| Formula | Space group | System | Method | WF [eV] |
|---|---|---|---|---|
| Ti3MoN2 | No. 12 | (100)-oriented surface, thickness t = 8.5 Å | rev-vdW-DF2 | 3.5 |